Calculated properties

At the PBEsol on r2SCAN+rVV10 geometries level, a free-standing θ-Al₂O₃(001) slab (C2/m) with 6 cation layers (indexed with a = 11.8 Å, b = 2.9 Å, c = 5.6 Å, (2×1) slab, each surface with 2 adsorbed HF per 34 Å²) (remark: not checked against measurements) shows a mean HF uptake energy per molecule, relative to the adsorbate-free film (negative if downhill) of -2.800 eV.
According to r2SCAN on r2SCAN+rVV10 geometries, a polar o-phase (Pca21) ZrO₂ (101) film with 8 layers of metal ions and vacuum on both sides (P ∥ c, 1 NH₃(ads) per face, 37 Å² cell) (remark: not checked against measurements; includes the effect of the field from its faces' net charge; the bare film is only metastable; it may have no barrier to the lower form; only metastable) has a mean NH₃ uptake energy per molecule, relative to the adsorbate-free film (negative if downhill) of -1.453 eV.
At the one-shot HSE06 on r2SCAN+rVV10 orbitals and geometries level, a polar o-phase (Pca21) Hf₀.₅Zr₀.₅O₂ (001) film with 6 layers of metal ions and vacuum on both sides (polar axis c, Hf and Zr in alternate planes, with 1 × (O²⁻ added on the positive face and O²⁻ taken off on the negative face) per 26 Å² cell, faces named by its polarization as cut) (remark: not checked against measurements; the film left that phase as it relaxed, and what it became depends on the search; rough, as the bare film leaves this phase) shows a ΔE per added surface charge pair vs. the bare slab (ΔE < 0 is favorable) of 0.000 eV.
According to r2SCAN on r2SCAN+rVV10 geometries, a polar o-phase (Pca21) HfO₂ (011) film with 8 layers of metal ions and vacuum on both sides (P ∥ c, 3 NH₃(ads) per face, 37 Å² cell) (remark: not checked against measurements; includes the effect of the field from its faces' net charge; the bare film is only metastable; it may have no barrier to the lower form; only metastable) has a mean NH₃ uptake energy per molecule, relative to the adsorbate-free film (negative if downhill) of -1.029 eV.